DFT results

Crystal  Symmetry  System  experimental value  Functional  Remark  Result
CsTlBa2V2O8  P2_1, monoclinic  temperature: 300  -  Boltzmann equation in r2SCAN  -  r2SCAN direction-averaged lattice thermal conductivity κL at 300 K 0.53 W m-1 K-1; κ_lat along the lowest-conductivity axis (T = 300 K, BTE, r²SCAN) 0.51 W m-1 K-1; ratio of largest to smallest principal lattice thermal conductivity at 300 K from the phonon Boltzmann equation at the r²SCAN level 1.13; average phonon broadening relative to mode frequency at 300 K from the BTE with the r2SCAN functional 6.92 %; off-diagonal fraction κOD/κL at 300 K (BTE, r2SCAN) 51.27 %
gallium(III) selenide  C2/m, monoclinic  -  Ga2Se3 (α, sphalerite, F-43m): smallest direct gap = 2.1 eV  r2SCANh  -  calculated lowest direct bandgap 0.36 eV; D_calc 5.49 g/cm3; energy relative to the most stable decomposition products 156 meV atom⁻¹
FeAlBP3O12  P63  temperature: 300  -  Boltzmann equation in PET-OMat, on a structure that the potential relaxed and DFT didn't  without scattering by spins  mean phonon thermal conductivity κph at 300 K from the Peierls-Boltzmann equation with a learned interatomic potential 4.96 W m-1 K-1; maximum directional lattice thermal conductivity κ_lat at T = 300 K (BTE with MLIP force constants) 6.29 W m-1 K-1; κL along the lowest-κ direction at 300 K (MLIP, BTE) 4.29 W m-1 K-1; ratio of largest to smallest principal lattice thermal conductivity at 300 K from the phonon Boltzmann equation with a machine-learnt potential 1.47; direction-averaged LTC in the isotopically pure limit at 300 K (MLP-based phonon BTE) 4.97 W m-1 K-1; BTE-calculated a-axis lattice thermal conductivity κL at T = 300 K using a machine learning potential (MLP) 4.29 W m-1 K-1
Sr3PbSeS3  Pm-3m  -  -  r2SCAN+rVV10  -  compression modulus 54 GPa
MgTiN2  Fd-3m  -  -  r2SCAN  -  formation energy -1.6 eV/atom
LaScGe  P4/nmm  -  -  r2SCAN  -  D_calc 5.47 g/cm3; energy relative to the most stable decomposition products 9 meV atom⁻¹; cohesive energy Ec 4.77 eV/atom; DOS at the Fermi level 0.59 per eV per atom
palladium disulfide  R-3m, rhombohedral  -  -  HSE06+D3  -  ε_inf 14.85; frequency of the lowest Γ-point optical mode 300 cm⁻¹; highest zone-centre phonon wavenumber with the longitudinal-optical (LO) correction 370 cm⁻¹
Zn2SnSiAs4  I-4  -  -  HSE06  -  mean atomic volume 24 Å³/atom
SrPdH6  F-43m  -  -  r2SCAN+rVV10  -  compression modulus 28 GPa
YRhO3  Pnma  -  -  r2SCAN with the gap of HSE06, with independent particles  -  optical constant k of the film at 193 nm 0.94; film n at 193 nm 2.34
Cu2CdSiSe3S  Cm, monoclinic  -  -  HISS  -  calculated HISS band gap 2.15 eV; calculated smallest vertical gap relative to the band gap Eg, both from HISS 0.00 eV
CoRhSe3 (cobalt rhodium selenide)  R-3, rhombohedral  -  -  HSE06  -  calculated lowest direct bandgap 0.48 eV